{"formula": "TiRhCoSn", "sg": "F-43m", "case": "(1 1 0) surface, 6.5 Å film", "xc": "GAM", "remark": "not the ground state; doubtful: it includes the strain energy of another functional's geometry", "surface energy per unit area [J m-2]": 1.8}
{"formula": "Cu2Ni3Ge2", "sg": "R-3m", "case": "neutral H interstitial, 28-atom cell", "xc": "LDA", "mean density of states in a window of roughly ±0.4 eV centred on EF [states/eV per atom]": 0.420}